Computed values

- Mg2BaP2O8(10-11) (P-3, trigonal), 4.0 Å film: hybrid DFT (HSE06) surface energy γ 0.50 J/m²
- AuSn2 (C2/c), Bi substituting for Sn, 1 in 16: rev-vdW-DF2 DOS near EF (about ±0.4 eV) 0.451 states/eV per atom
- Sc3Zr3MnSb2 (P-62m), neutral Sb vacancy, 27-atom cell, from the pure elements: PET-OMat-S (machine-learned potential) ΔEf 3.57 eV
- VNbB(001) (I4/mmm, tetragonal), 19.5 Å film: DFT (r2SCAN) work function 3.54 eV
- Bi4Rh2Mg (R-3m, rhombohedral): hybrid DFT (HSE06) DOS near EF (about ±0.2 eV) 0.413 states/eV per atom
- Al4Cu3Co (P4/mmm, tetragonal): DFT (PBEsol) isotropic aggregate VS 3.424 km/s, Debye temperature (elastic) 490.3 K
- PtRh2 (P-3m1, trigonal), neutral V_Pt defect, 27-atom cell: DFT (r2SCAN) DOS near EF (about ±0.4 eV) 1.410 states/eV per atom
- SnTiS2Se2 (Imm2, orthorhombic): DFT (r2SCAN) average volume per atom 23.7 Å³/atom
- Pd2SeS3 (P21): DFT (PBEsol) Debye temperature (elastic) 251.2 K
- antifluorite lithium sulphide (Fm-3m, cubic), neutral V_S defect, 48-atom cell, S-rich: DFT (r2SCAN) ΔEf 5.32 eV
- ZnAgSc4(110) (P4/mmm, tetragonal), 4.6 Å film: DFT-LDA DOS near EF (about ±0.2 eV) 1.324 states/eV per atom
- Mo2WZrS6Te2 (Cm): PET-MAD-S 1.6 (machine-learned potential) (remark: doubtful: it includes the strain energy of another functional's geometry) E_form -0.91 eV/atom